Computed values

Within WC, zinc-blende ZnS (space group F-43m) (+4.5% shear strain between [110] and [001]) is found to have a strain energy Es of 5.507 meV atom⁻¹ and a τ_shear of 2.039 GPa.